Compound & Symmetry & Case & Method & Remark & Result \\
\hline
ordered Cs0.5Rb0.5Se3 & P1 & - & GGA-PBEsol & doubtful: it relaxed to a cell whose proportions differ from the given one's by over 8% & conduction-band effective mass 0.81 mₑ \\
sodalite-type tetracalcium trialuminate & - & Al-site Ti (Ti_Al), sublattice concentration 1/12 & r²SCAN & - & unit-cell edge length a 8.824 Å; mean dopant–neighbour distance over the 4 closest atoms 1.918 Å; relative change in mean atomic volume 0.510 % \\
InGaAl2O6(001) surface & C2/c & 5.2 Å thick & WC & doubtful: it includes the strain energy of another functional's geometry & surface energy σ 1.28 J/m^2 \\
MnRhPt6 & I4/mmm & Ag substituting for Rh, 1 in 4 & r²SCAN & doubtful: the smearing may have much effect on the result & spin polarisation near the Fermi level -2.41 % \\
Cd4Hg3Se2Te5 & P1 & - & TASK & - & calculated widest DOS gap near the Fermi level EF 0.634 eV; calculated gap between the highest occupied and lowest unoccupied levels 0.634 eV \\
Mg2HgZnSe4(100) surface & I-42m & 14.8 Å thick & N12 & - & electron affinity (EA) 4.00 eV \\
BaIrPtGa2 & P4/nmm & - & r²SCAN & - & density of states within about 0.4 eV of the Fermi energy 0.428 states/eV per atom \\
TiNbAu & P4/nmm & - & r²SCAN & - & unit-cell edge length a 3.334 Å; cell length c 9.302 Å; ρ_calc 10.85 g/cm3; mean nearest-neighbour distance 2.763 Å; closest atom–atom distance 2.745 Å \\
TiHf5Zr3 & P-62m & - & HSE06 & - & density of states within about 0.4 eV of the Fermi energy 0.658 states/eV per atom; ΔH_mix relative to TiZr8 (P6/mmm) and TiHf8 (P6/mmm) -17.80 meV atom⁻¹ \\
Pd2Au & C2/c & (001) surface, 4.6 Å film & r²SCAN & - & mean nearest-neighbour distance 2.770 Å; film thickness (nucleus to nucleus) 2.451 Å; closest atom–atom distance 2.758 Å \\
MgCu2Zn4(10-11) surface & R-3m & 10.8 Å thick & r²SCAN & doubtful: the cells may differ in a second way, such as a distortion that only some of them made, so their differences needn't come from the stated change & mean nearest-neighbour distance 2.518 Å; film thickness (nucleus to nucleus) 9.707 Å; closest atom–atom distance 2.465 Å \\
NiCu3(001) surface & Pmmn & 17.2 Å thick & rev-vdW-DF2 & - & density of states within about 0.2 eV of the Fermi energy 0.438 states/eV per atom \\